formula, space group, case, functional, result, experiment
USnO, "P4/nmm, tetragonal", -, HSE06+D3, volumetric mass density 10.25 g/cc; ΔE vs. competing phases 130 meV atom⁻¹, -
Ba24W7SeO48, "Fm-3m, cubic", -, HSE06, volumetric mass density 6.61 g/cc; ΔE vs. competing phases 94 meV atom⁻¹, -
AlCrO3, R-3, -, r²SCAN, volumetric mass density 4.64 g/cc; ΔE vs. competing phases 17 meV atom⁻¹; cohesive energy Ec 5.98 eV/atom, -
ZrTi2C2, "R-3m, rhombohedral", -, LDA, volumetric mass density 5.49 g/cc; ΔE vs. competing phases 105 meV atom⁻¹; D(EF) 0.43 per eV per atom, -
Fe2P-type Pt2Ge, -, -, optB86b-vdW, volumetric mass density 16.48 g/cc; ΔE vs. competing phases 30 meV atom⁻¹; D(EF) 0.20 per eV per atom, -
MgGa(HPO4)(PO4)·2H2O, "P2_1, monoclinic", -, r²SCAN+rVV10, volumetric mass density 2.90 g/cc; ΔE vs. competing phases 11 meV atom⁻¹; cohesive energy Ec 4.73 eV/atom, -
Cs2HgF, "C2/m, monoclinic", -, r²SCAN+rVV10, volumetric mass density 5.23 g/cc; ΔE vs. competing phases 51 meV atom⁻¹; cohesive energy Ec 2.32 eV/atom; D(EF) 0.48 per eV per atom, -
La4Au2O, "Cmce, orthorhombic", -, r²SCAN+rVV10, volumetric mass density 8.55 g/cc; ΔE vs. competing phases 39 meV atom⁻¹; cohesive energy Ec 5.28 eV/atom; D(EF) 0.84 per eV per atom, -
SrPtIn2, "Cmcm, orthorhombic", -, r²SCAN+rVV10, volumetric mass density 8.82 g/cc; ΔE vs. competing phases -37 meV atom⁻¹; cohesive energy Ec 4.13 eV/atom; D(EF) 0.41 per eV per atom, -
LaGd3Mo6O24, "P1, triclinic", -, r²SCAN, volumetric mass density 5.43 g/cc; ΔE vs. competing phases 2 meV atom⁻¹; cohesive energy Ec 6.18 eV/atom, -
Dy2Sn2O7, Fd-3m, -, r²SCAN, volumetric mass density 7.99 g/cc; ΔE vs. competing phases -69 meV atom⁻¹, -
TaNiGe, "Pnma, orthorhombic", -, r²SCAN, volumetric mass density 12.37 g/cc; ΔE vs. competing phases -77 meV atom⁻¹; cohesive energy Ec 5.95 eV/atom; D(EF) 0.45 per eV per atom, -
Sc4PdTe, Pnma, -, r²SCAN, volumetric mass density 5.23 g/cc; ΔE vs. competing phases 18 meV atom⁻¹; cohesive energy Ec 4.52 eV/atom; D(EF) 0.76 per eV per atom, -
Sr3Sb2Te2S4, R-3m, -, r²SCAN+rVV10, volumetric mass density 4.69 g/cc; ΔE vs. competing phases 35 meV atom⁻¹; cohesive energy Ec 4.03 eV/atom, -
ZrTiNbN4, "Amm2, orthorhombic", -, r²SCAN, volumetric mass density 6.33 g/cc; ΔE vs. competing phases -8 meV atom⁻¹; cohesive energy Ec 6.72 eV/atom; D(EF) 0.18 per eV per atom, -
TlHoS2, R-3m, -, r²SCAN+rVV10, volumetric mass density 7.09 g/cc; ΔE vs. competing phases -37 meV atom⁻¹, -
NiPdTe, P21/m, no spin, r²SCAN, volumetric mass density 9.71 g/cc; cohesive energy Ec 3.84 eV/atom; D(EF) 0.702 per eV per atom, -
Mo16Ni31Sb, Fmm2, -, r²SCAN, volumetric mass density 9.83 g/cc; ΔE vs. competing phases 43 meV atom⁻¹; cohesive energy Ec 4.95 eV/atom; D(EF) 0.70 per eV per atom, -
HfTi3, P63/mmc, -, r²SCAN+rVV10, volumetric mass density 7.26 g/cc; ΔE vs. competing phases 43 meV atom⁻¹; cohesive energy Ec 5.33 eV/atom; D(EF) 0.87 per eV per atom, -
NiIr14, "P4_2/mnm, tetragonal", -, r²SCAN, volumetric mass density 21.13 g/cc; ΔE vs. competing phases 409 meV atom⁻¹; cohesive energy Ec 6.55 eV/atom; D(EF) 1.46 per eV per atom, -
CuZn2GaTe4, "I-42m, tetragonal", -, r²SCAN, volumetric mass density 5.76 g/cc; ΔE vs. competing phases 5 meV atom⁻¹; cohesive energy Ec 2.79 eV/atom, -
PbTcO3, "Imma, orthorhombic", -, r²SCAN, volumetric mass density 9.29 g/cc; ΔE vs. competing phases 11 meV atom⁻¹; cohesive energy Ec 5.01 eV/atom, -
AgAu, "R-3m, rhombohedral", -, r²SCAN, volumetric mass density 14.56 g/cc; ΔE vs. competing phases 20 meV atom⁻¹; cohesive energy Ec 3.20 eV/atom; D(EF) 0.26 per eV per atom, -
Ta3Si, P42/n, -, PBEsol, volumetric mass density 14.34 g/cc; ΔE vs. competing phases -15 meV atom⁻¹; D(EF) 0.57 per eV per atom, density 14.11 g/cm³ (PTi3 type)
Mg2ScCr3S8, "R-3m, rhombohedral", -, r²SCAN, volumetric mass density 3.07 g/cc; ΔE vs. competing phases 21 meV atom⁻¹; cohesive energy Ec 4.40 eV/atom, -
Ba3Al2Si3, "Cmcm, orthorhombic", -, r²SCAN, volumetric mass density 4.04 g/cc; ΔE vs. competing phases 54 meV atom⁻¹; cohesive energy Ec 3.84 eV/atom; D(EF) 0.20 per eV per atom, -
Zr4C3N, "R-3m, rhombohedral", -, r²SCAN+rVV10, volumetric mass density 6.74 g/cc; ΔE vs. competing phases 8 meV atom⁻¹; cohesive energy Ec 7.80 eV/atom; D(EF) 0.14 per eV per atom, -
Rh2Ta9S6, "P-62m, hexagonal", -, r²SCAN, volumetric mass density 10.67 g/cc; ΔE vs. competing phases 42 meV atom⁻¹; cohesive energy Ec 6.73 eV/atom; D(EF) 0.38 per eV per atom, -
Rb4SrCl6, "R-3c, rhombohedral", -, r²SCAN+rVV10, volumetric mass density 2.94 g/cc; ΔE vs. competing phases 18 meV atom⁻¹; cohesive energy Ec 3.64 eV/atom, -
Sr4Ga3Ge, "Pmm2, orthorhombic", -, r²SCAN+rVV10, volumetric mass density 4.36 g/cc; ΔE vs. competing phases 41 meV atom⁻¹; cohesive energy Ec 3.18 eV/atom; D(EF) 0.70 per eV per atom, -
AgCd2GaSe4, "I-42m, tetragonal", -, r²SCAN+rVV10, volumetric mass density 5.65 g/cc; cohesive energy Ec 3.08 eV/atom, AgCd2GaSe4 (orthorhombic wurtzite superstructure): density 5.763 g/cm³ (calculated from lattice parameters)
PdAg2Se, "Cmcm, orthorhombic", -, r²SCAN, volumetric mass density 8.99 g/cc; ΔE vs. competing phases 37 meV atom⁻¹; cohesive energy Ec 3.25 eV/atom; D(EF) 0.12 per eV per atom, -